Calculated properties

monoclinic Au1 O6 Sb3 (P2/m) by WC => calculated band gap 0.54 eV
fcc NpH2, (001)-plane biaxial strain: +2.4% by r2SCAN+SOC (remark: not the ground state) => magnetic moment per atom 1.16 μB/atom
Ca6CTeCl6 (P4/mmm) by DFT (PBEsol) => 589 nm reflectivity 15.98 %, refractive index at a wavelength of 589 nm 2.212, extinction coefficient k at 589 nm 0.462, refractive index at a wavelength of 193 nm 2.110, extinction coefficient k at 193 nm 0.977
monoclinic Pb2 Se3 Te1 Zn2 (C2) by DFT (PBEsol) => calculated band gap 0.72 eV
tetragonal Am1 Cl1 O1 (P4/nmm), +1.5% axial strain in the [110] direction by mBEEF => maximum local spin moment 6.141 μ_B
tetragonal H5 K2 Sc1 (P4/mmm), in the K2AlH5 lattice by DFT-LDA => bulk modulus K 38 GPa
tetragonal Ge1 Ni5 Si1 (P4/mmm), (110)-plane biaxial strain: -1% by DFT (PBEsol) => N(E) within ~0.2 eV of EF 0.249 states/eV per atom, ΔE vs. the undeformed cell 2.475 meV/atom, average in-plane normal stress (+ tensile, − compressive) -3.406 GPa
C12H14Cl2N2O8 (P-1) by rVV10 => enthalpy of formation -0.15 eV atom⁻¹
orthorhombic Nd1 S3 (Cmcm) by HSE06+D3(BJ) => calculated band gap 0.00 eV
orthorhombic ordered TaGa0.75Al0.25 (Pmm2), +1.5% axial strain in the [001] direction by MACE-MPA-0 (machine-learned potential) => ΔE vs. the undeformed cell 1.887 meV/atom, axial stress under uniaxial loading (tensile positive) 2.388 GPa
AuAgCl6 (P312), +1.5% biaxial strain in the (0001) plane by DFT (PBEsol) => ΔE vs. the undeformed cell 1.154 meV/atom, average in-plane normal stress (+ tensile, − compressive) 0.635 GPa
Cs2BiSbO4 (C2) by DFT-LDA => volume 22.4 Å³ per atom
cubic H6 K2 Si1 (Fm-3m) by r2SCAN meta-GGA => enthalpy of formation -0.25 eV atom⁻¹
trigonal C5 Si3 Ta1 Ti1 (P3m1) by MACE-MPA-0 (machine-learned potential) (remark: without LO-TO splitting) => top zone-centre optical mode 781 cm⁻¹
trigonal La1 Lu1 O3 (P3m1) by DFT-LDA => enthalpy of formation -3.73 eV atom⁻¹
tetragonal As2 Ga5 P1 Sb2 (I-4m2) by rSCAN => volume 24.6 Å³ per atom